Computed values

Calculations on a bilayer of MoSSe (S-Mo-Se from the bottom) on MoSSe (Se-Mo-S from the bottom) with its upper layer shifted 5/12 of the cell's long diagonal from AbA AbA stacking (under a vertical pressure of 1 GPa, sites lettered from the bottom, anions in capitals, AbA BcB is at 1/3) with r2SCAN+rVV10 (remark: not checked against measurements) yield a relative stacking enthalpy (AbA BcB set to zero) of 12.30 meV per unit cell, a perpendicular distance between facing atomic planes of neighbouring layers of 3.005 Å and a potential step (top vacuum minus bottom vacuum) of -53.5 mV.